DFT results

At the WC level, Pb$_{5}$SnS$_{4}$Se$_{2}$ (10-10) (P-3m1, #164) (thickness t = 3.6 Å) shows an ionization energy of 4.04 eV.
According to HISS, a freestanding sheet of Re$_{2}$SSe$_{2}$Te (P-1, #2) (2 monolayers) has an ionization energy of 5.73 eV.
At the rVV10 level, a freestanding sheet of TiSnS$_{3}$Se (Pm, #6) (2 monolayers) (remark: doubtful) shows an ionization energy of 6.19 eV.
At the PBEsol level, the (100) surface of BaAg2SiS2Te2 (C2) (14.2 Å film) (remark: doubtful: the cells may differ in a second way, such as a distortion that only some of them made, so their differences needn't come from the stated change) shows an ionization energy of 5.05 eV.
According to HSE06, LiBeAs (11-20) (P6$_{3}$mc, #186) (thickness t = 7.7 Å) has an ionization energy of 4.33 eV.
According to HSE06, the (0 0 1) facet of tantalum dioxide (TaO$_{2}$) (P2$_{1}$/c, #14) (thickness t = 10.1 Å) has an ionization energy of 4.81 eV.
At the r2SCAN level, the (0 0 1) facet of bismuth oxyselenide (Bi$_{2}$O$_{2}$Se) (C2/c, #15) (thickness t = 8.6 Å) shows an ionization energy of 6.03 eV. In the lab, Bi2O2Se (I4/mmm) shows an ionisation energy of 5.1 eV (n-type, valence band level).
According to PBEsol, Zn$_{2}$GaPN$_{4}$ (1 0 0) (I-4, #82) (thickness t = 11.1 Å) has an ionization energy of 6.22 eV.